| crystal | space group | system | method | calculated smallest direct gap [eV] | experiment |
|---|---|---|---|---|---|
| trigonal Ge1 Mg2 O4 | P-3m1 | +1% isotropic strain within the (0001) plane | LDA | 3.172 | Ge1 Mg2 O4 (spinel, Fd-3m): optical gap 5.1 eV (film, spectroscopic ellipsometry) |
| monoclinic Li1 Nb1 O3 | C2/m | -0.5% isotropic strain within the (001) plane | HSE06@PBE | 5.586 | unstrained Li1 Nb1 O3 (R3c): smallest direct gap 3.9 eV (single crystal, 298 K, direct transition) |